Simulation summary

| compound | space group | case | theory | result |
|---|---|---|---|---|
| orthorhombic Ga2HfO5 | Cmcm, no. 63 | - | DFT (r2SCAN) | mass per unit volume 6.91 g cm⁻³; E_compound − E_competing phases 89 meV atom⁻¹; cohesive energy 5.92 eV per atom |
| tetragonal Ag2GaInSe4 | I-42m, no. 121 | - | the study of doping limits (r2SCAN, against HSE06's band edges) | n-type dopability limit below the conduction-band minimum (CBM) -0.14 eV; lowest Fermi level attainable by p-type doping, referenced to the VBM -0.17 eV |
| hexagonal NScZr2 | P6_3/mmc, no. 194 | - | DFT (r2SCAN) | formation energy -0.96 eV per atom |
| Y5SnTe5 | C2/m | (101) surface | r2SCAN+rVV10 | E_vac − EF 3.65 eV |
| trigonal In4K2O7 | P-31m, no. 162 | - | hybrid DFT (HSE06) | theoretical minimum direct band gap 3.01 eV; theoretical band gap including spin-orbit coupling 2.97 eV |
| hexagonal FeSiV | P-62m, no. 189 | - | DFT (r2SCAN) | net magnetic moment μ 0.00 Bohr magnetons per atom |
| tetragonal MoTa5 | P4/mmm, no. 123 | (103) surface | r2SCAN+rVV10 | E_vac − EF 4.91 eV |
| tetragonal Al2GeTe | I-42d, no. 122 | neutral aluminum vacancy defect (v_Al) | r2SCAN with the RPA's correction | V_Al formation energy (RPA-corrected) 2.79 eV |
| trigonal Ga2OSc6 | P-3m1, no. 164 | - | r2SCAN+rVV10 | net magnetic moment μ 0.38 Bohr magnetons per atom |
| tetragonal AsHfTi2 | P4_2/n, no. 86 | (110) surface, slab: large | DFT (r2SCAN) | r²SCAN ΔE_ads(F) -2.802 eV |
| orthorhombic Ca3Ga3Si2 | Cmcm, no. 63 | - | DFT (r2SCAN) | formation energy -0.55 eV per atom |
| cubic FeSi | Pm-3m, no. 221 | dilute Zr impurity | DFT (r2SCAN) | enthalpy of solution of Zr 0.40 eV; zirconium solution energy E_sol at saturation 2.22 eV; Zr-induced volume change per dopant atom 10.8 Å^3 |